First-principles data

Compound; Space group; Case; Theory; Remark; Result
(101)-oriented alpha-cristobalite SiO₂ with 4.9 Q3 Si-OH surface sites per nm²; -; "band of the bend of OH bonded to Si (mixed with the Si-O stretch of OH bonded to Si; motion of the slab's own bonds; the higher in wavenumber of 2 such; one mode per cell) at the reacting site before the step O-MoOCl3* + H2O → O-MoOCl2(OH)* + HCl (earlier: MoOCl4 binds at O-H and loses Cl as HCl), cell area 1.6 nm²"; r²SCAN+rVV10; such values missed their lab check in r2SCAN+rVV10; harmonic vibrational wavenumber ν̃ 949 cm⁻¹
cubic yttrium(III) oxide; Ia-3, cubic; point defect N_O, charge +4, C1 symmetry, local vibrational mode: the 2nd highest of 3, an asymmetric O-N-O stretch; PBEsol at r²SCAN's lattice; its lab check passed, but had no case like this; ω_harm 919 cm⁻¹
clean Mo(110); -; "band of the antisymmetric deformation of CH3 bonded to Al and Mo (the lower in wavenumber of 2 such; one mode per cell) at the reacting site after the step AlHMe2 → AlMe2* + H*, cell area 1.1 nm²"; rev-vdW-DF2; "such values missed their lab check in r2SCAN+rVV10; the product may have lower forms"; harmonic vibrational wavenumber ν̃ 1286 cm⁻¹
OH-terminated α-Al₂O₃(0001) with 15.3 bridging OH nm⁻²; -; "band of the O-H stretch of hydrogen-bonded OH bonded to two Al (the higher in wavenumber of 2 such; one mode per cell) at the reacting site after the step O-H* + (O)2MoF4* → (O)3MoF3* + HF (earlier: MoF6 binds at O-H and loses F as HF, then the grafted group loses F as HF to another O-H), cell area 1.4 nm²"; DFT-PBEsol; "such values missed their lab check in r2SCAN+rVV10; the product may have lower forms"; harmonic vibrational wavenumber ν̃ 3434 cm⁻¹
β-Si₃N₄(0001) with 6.0 NH₂/nm² and 6.0 NH/nm²; -; "band of the skeletal bend at CH bonded to two C and Ru (mixed with the antisymmetric Ru-C stretch of CH bonded to two C and Ru; the higher in wavenumber of 2 such; one mode per cell) at the reacting site after the step Ru(chd)(CO)3 → Ru(chd)(CO)2* + CO (chd = 1,3-cyclohexadiene), cell area 1.5 nm²"; rev-vdW-DF2; "such values missed their lab check in r2SCAN+rVV10; the product may have lower forms"; harmonic vibrational wavenumber ν̃ 625 cm⁻¹
OH-modified Si(111) with one Si–OH bond at every surface Si atom; -; band of the bend of OH bonded to Si (4 modes per cell) at the reacting site after the step O-H* + MoO2Cl2 → O-MoO2Cl* + HCl, cell area 1.2 nm²; DFT-PBEsol; "an idealized termination; the product may have lower forms"; harmonic vibrational frequency (intensity-weighted average) 936 cm⁻¹
clean Ru(0001); -; "band of the C-O stretch of CO bonded to W (the higher in wavenumber of 2 such; one mode per cell) at the reacting site after the step W(CO)5* → W(CO)4* + CO* (earlier: W(CO)6 dissociates at its bond to CO), cell area 1.0 nm²"; rev-vdW-DF2; "such values missed their lab check in r2SCAN+rVV10; the product may have lower forms"; harmonic vibrational wavenumber ν̃ 2040 cm⁻¹
Ge(100)-(2×1), with one H on each dimer atom; -; "band of the rock of CH3 bonded to N (mixed with the rock of CH3 bonded to C; the lower in wavenumber of 2 such; 2 modes per cell) at the reacting site after the step Ge-H* + Hf(NEtMe)4 → Ge-NEtMe* + HfH(NEtMe)3, 1.3 nm² cell"; rev-vdW-DF2; the product may have lower forms; harmonic vibrational frequency (intensity-weighted average) 1093 cm⁻¹
zinc-blende Si₀.₅Ge₀.₅; -; P_Ge–Oᵢ center, an ordered alloy, charge -1, C2v symmetry, local vibrational mode: the 2nd highest of 8; HSE06 at r²SCAN's lattice; -; ω_harm (64-site cell, 1 k-point) 584 cm⁻¹
C; Fd-3m; Si on C's site next to interstitial C, charge +1, C1 but nearly Cs symmetry, local vibrational mode: the 3rd highest of 3, mostly of atoms other than the defect's C; RPBE at r²SCAN's lattice; -; ω_harm 1448 cm⁻¹
adsorbate-free GaN(10-10); -; "gain peak (mostly the antisymmetric C-H stretch of CH3 bonded to N; the higher in wavenumber of 2 such) in the infrared difference spectrum (after less before, reacting groups only, field normal to the surface, 20 cm-1 line width) of the step SiMe3(NMe2) → SiMe3* + NMe2*, cell area 1.0 nm²"; r²SCAN+rVV10; the product may have lower forms; harmonic vibrational wavenumber ν̃ 2988 cm⁻¹
amorphous InGaZnO₄ with a surface OH density of 6.9 nm⁻²; -; "band of the rock of CH3 bonded to C (mixed with the rock of CH2 bonded to C and N; the higher in wavenumber of 2 such; one mode per cell) at the reacting site before the step O-SiH2(NEt2)* + H2O → O-SiH2(OH)* + HNEt2 (earlier: SiH2(NEt2)2 binds at O-H and loses NEt2 as HNEt2), cell area 1.2 nm²"; rev-vdW-DF2; "such values missed their lab check in r2SCAN+rVV10; one small patch, and a learned potential made the glass"; harmonic vibrational wavenumber ν̃ 1096 cm⁻¹